the gas-phase reaction ZnCpMe → ZnCp + Me was studied in PBE0-D3(BJ) (remark: the same calculation in ωB97M-V missed its lab check), where its bond dissociation enthalpy at 298 K equals 292.8 kJ/mol and its reaction entropy at 298 K and 1 bar equals 153 J/(mol K).
The reaction C2H3O2* + H2O → AcOH + OH* at a full inhibitor layer of acetic acid (bound by AcOH + OH* → C2H3O2* + H2O; 4.1 per nm²) on amorphous TiO2 with 4.1 OH per nm² (1.46 nm² cell) was studied in r2SCAN+rVV10 (remark: one patch of a glass that a learned potential made), where its Bader charge of the reacting C atom at the transition state equals 1.68 e and its Bader charge of the reacting H atom at the transition state equals 0.64 e.
Within a collision-limit estimate on ωB97M(2)//PBE0-D3(BJ), the gas-phase reaction WCl5(NH2) → WCl4(NH2) + Cl (remark: not checked against measurements) is found to have a log10 of an upper bound on the high-pressure rate constant in s⁻¹ (200 °C) of -3.7, a log10 of an upper bound on the high-pressure rate constant in s⁻¹ (300 °C) of -0.1 and a log10 of an upper bound on the high-pressure rate constant in s⁻¹ (400 °C) of 2.5.
SiBr(CH3)3_ads on tungsten (110) was studied in detailed balance with unit sticking on optB88-vdW//rev-vdW-DF2 (remark: the same calculation in rev-vdW-DF2 missed its lab check on binding energies), where its log10 of the desorption rate constant in s⁻¹ (200 °C) equals 7.6, its log10 of the desorption rate constant in s⁻¹ (300 °C) equals 9.0 and its log10 of the desorption rate constant in s⁻¹ (400 °C) equals 10.0.
F on N's site in wurtzite GaN [P63mc] (neutral, F relaxed off the site, like an interstitial beside a vacancy, 1e20 defects/cm³, averaged over directions) was studied in r2SCAN + T-matrix and Boltzmann transport (remark: this method missed its lab check; rough, as an atom is too loosely held to be harmonic), where its lattice thermal conductivity at 300 K (free paths limited by boundaries to 20 nm) equals 15.7 W/(m K), its lattice thermal conductivity at 300 K (free paths limited by boundaries to 100 nm) equals 31.1 W/(m K) and its lattice thermal conductivity at 300 K (free paths limited by boundaries to 1000 nm) equals 47.4 W/(m K).
Within ωB97M-V/SMD//B3LYP-D4, SiH(GeH3)2-H + HF (Si-H cleavage in water, SiGe cluster model) (3 extra explicit H2O, [etchant] = 1 M, associative pathway) (remark: this method missed its lab check) is found to have a gas-phase electronic part of the Gibbs energy barrier at 25 °C of 80.9 kJ/mol, a continuum solvation part of the Gibbs energy barrier at 25 °C of -32.5 kJ/mol, a zero-point part of the Gibbs energy barrier at 25 °C of -7.9 kJ/mol, a thermal enthalpy part of the Gibbs energy barrier at 25 °C of 3.1 kJ/mol and an entropic (-TΔS) part of the Gibbs energy barrier at 25 °C of 43.1 kJ/mol.
Ag diffusing interstitially in ZrN [Fm-3m] was studied in r²SCAN, where its Bader charge of Ag (in the lowest state) equals -0.98 e, its magnetic moment of Ag (in the lowest state) equals 0.0 μB, its relaxation volume (in the lowest state) equals 26.9 Å³, its shortest Ag-N distance (in the lowest state) equals 2.05 Å and its shortest Ag-Zr distance (in the lowest state) equals 2.48 Å.
An H atom (neighbours In at 1.75 Å (which has 4 O), In at 2.45 Å (4 O); nearest O at 2.81 and 2.93 Å) at an O vacancy holding two H (charge 0; as two H on metals; the missing O was bonded to 2 In and 1 Zn; nearest metals In at 2.0 Å, In at 2.4 Å, Zn at 3.2 Å, Ga at 3.3 Å and Ga at 3.6 Å) in amorphous-phase InGaZnO4 was studied in r²SCAN (remark: such values missed their lab check, which had only other elements; a learned potential made the glass), where its quadrupole coupling C_Q of ²H equals 0.055 MHz and its field-gradient asymmetry η equals 0.21.